amorphous mixed oxide of indium, gallium and zinc in the atomic proportions 2:1:1, Zn atom (bonded to 4 O at 1.92 to 2.10 Å), undefected host, quenched structure no. 1 by r²SCAN (remark: such values missed their lab check; a learned potential made the glass) -> quadrupole coupling C_Q of ⁶⁷Zn -23.7 MHz, field-gradient asymmetry η 0.83
Ti(NH$_{3}$)F$_{2}$(a) → Ti(NH$_{2}$)F$_{2}$(a) + H(a) on TiN(100)-N/Ti by RPBE//rev-vdW-DF2 (remark: this method puts whole depositions too far uphill) -> reaction energy (each species adsorbed separately) 0.06 eV
low-density a-InGaZnO$_{4}$ model with ρ = 5.24 g·cm⁻³, In atom (bonded to 5 O at 2.01 to 2.51 Å), undefected host, quenched structure no. 6 by HSE06 on r2SCAN geometries (remark: such values missed their lab check, which had only other elements; a learned potential made the glass) -> quadrupole coupling C_Q of ¹¹⁵In 298 MHz
SiO$_{2}$/Si$_{0.5}$Ge$_{0.5}$(001) stack (unstrained substrate), mean line of the regular O atoms inside the amorphous SiO2 in a stack by HSE06 ΔSCF (remark: one small model of the interface; the alloy is an ordered stand-in) -> core-level O 1s binding energy (from the valence band maximum of Si0.5Ge0.5, calibrated to one measured line) 532.80 eV
wurtzite AlN, (0001) film at 0% biaxial strain, uniform polarization reversal through the layered hexagonal structure by r2SCAN+rVV10 (remark: not checked against measurements) -> switching barrier 434.9 meV per formula unit
Mo(110) (clean surface), Ru atom (bonded to 4 C, and to 4 Mo of the surface) of intact adsorbed RuCp2, 0.89 nm⁻² coverage by r2SCAN on r2SCAN+rVV10 geometries (remark: partly dissociated, with a bond stretched by over 18%) -> Bader charge of Ru (ground state) -0.11 e, Bader charge of Ru (with the core hole, counting its charge) -0.34 e, adsorbate's gain of Bader electrons with the core hole (which overstates the charge transfer) 1.09
pre-reactive complex for the protonolysis reaction ScCl$_{3}$ + HI → ScCl$_{2}$I + HCl in the gas phase, in the singlet electronic state by r2SCAN-D4//ωB97X-D3(BJ) (remark: not checked against measurements) -> enthalpy at 298 K relative to the separated reactants -55.3 kJ/mol
AlSb (F-43m), O on Sb's site, in the growth that favours it most, with chemical potentials relative to the elements of -5.61 eV for O and -0.48 eV for Sb by r2SCAN+rVV10 with HSE06 band edges (remark: not checked against measurements) -> formation energy with Fermi level at valence band top (charge +1) 3.15 eV, formation energy with Fermi level at valence band top (charge 0) 3.78 eV, formation energy with Fermi level at valence band top (charge -1) 4.47 eV, formation energy with Fermi level at valence band top (charge -2) 6.31 eV, formation energy with Fermi level in mid gap 3.59 eV